Calculated properties

Ti2PTe2 in R-3m was studied in r2SCAN+D4, where its ρ_calc equals 5.68 g/cm3, its decomposition energy (negative if stable) equals -11 meV per atom and its density of states at the Fermi level equals 0.39 per eV per atom. Within a hydrogen-like model (on r2SCAN+rVV10's band mass), Na(i) in ordered Bi2Se0.5S2.5 in No. 12 (remark: a hydrogen-like estimate) is found to have an E_C − E_D of 0.00 eV and a distance of the deepest charge transition level from the closer band edge of 0.00 eV. intermetallic YRuGa3 in No. 221 was studied in DFT-r2SCAN, where its ρ_calc equals 7.62 g/cm3, its decomposition energy (negative if stable) equals 11 meV per atom, its cohesive energy E_c equals 4.42 eV per atom and its density of states at the Fermi level equals 0.34 per eV per atom. intermetallic LaPd4In2 in No. 139 was studied in DFT-r2SCAN, where its formation energy from the elements equals -0.8 eV per atom.